First-principles data

Cd3SSe4Zn2 (Imm2) | r2SCAN+rVV10 | binding energy of a hydrogen-like donor: 18.2 meV | orbital radius of a hydrogen-like donor: 41.2 Å | static permittivity that screens a point charge: 9.6
Mg2In2S5 (P3m1) | r2SCAN+rVV10 | density: 3.63 g/cm³ | energy above competing phases: 106 meV/atom | cohesive energy: 3.79 eV/atom
cubic B12Sc, (110) facet | DFT-r2SCAN | surface energy: 2.62 J/m2
La3Nb8O24 (C2/m) | r2SCAN+rVV10 (remark: with most of the surface rearranged) | elongation of the equilibrium shape: 1.05 | flatness of the equilibrium shape: 1.01 | share of the equilibrium shape on its main form of face: 29 % | mean surface energy of the equilibrium shape: 1.215 J/m² | formation energy of a 5 nm particle: -3.046 eV per atom | sphericity of the equilibrium shape: 0.93
monoclinic LaO4Ta (P21/c) | DFT-r2SCAN | density: 7.78 g/cm³ | energy above competing phases: -54 meV/atom | cohesive energy: 7.40 eV/atom
ordered Zr0.25Ti0.75N (Cmmm) | r2SCAN, harmonic | lowest optical phonon at Γ (negative if imaginary) by r2SCAN: 147 cm⁻¹ | highest phonon at Γ without the LO shift by r2SCAN: 617 cm⁻¹ | lowest phonon among the waves that double the cell (negative if imaginary) by r2SCAN: 111 cm⁻¹ | most imaginary phonon (negative, or 0 if there is none) by r2SCAN: 0 cm⁻¹ | top of the phonon spectrum by r2SCAN: 618 cm⁻¹ | mean phonon frequency by r2SCAN: 369 cm⁻¹
Ba5O14V5 (P-3m1), (11-20) facet | DFT-r2SCAN | adsorption energy of whole H2 in r2SCAN: -0.26 eV
elpasolite-type F6H8InN2Na | DFT-HSE06 | calculated band gap: 7.66 eV
C5Ta2Ti4 (C2/m), neutral vacant carbon site (Va(C)) | DFT-r2SCAN | energy of a vacancy of the most electronegative element: 2.07 eV | change of the net moment by a vacancy: 0.00 μB
AsOPr (Imm2) | DFT-r2SCAN (remark: 4f moments left out) | magnetic moment: 0.00 μB/atom
GeIn2Se (I41/amd) | r2SCAN+rVV10 | density: 6.74 g/cm³ | energy above competing phases: 122 meV/atom | cohesive energy: 3.22 eV/atom | states at Fermi level: 0.42 per eV per atom
C15 Pt2Pu | DFT-r2SCAN | formation energy: -1.03 eV/atom [experimental value: formation enthalpy = -190 kJ/mol (298 K, Knudsen effusion mass spectrometry)]